First-principles data

| compound | case | theory | remark | segregation energy relative to the same defect in bulk NiSi2 (negative = favourable) [eV] |
|---|---|---|---|---|
| diffusion of the interstitial N along the coincidence interface of Si-terminated NiSi2(111) with Ti-terminated TiN(111) | matched at 7:12 surface cells, rotated by 10.9°, TiN strained by -2.8% and -2.8% | RPBE | the same calculation in r2SCAN missed its lab check; an idealized interface | -2.07 |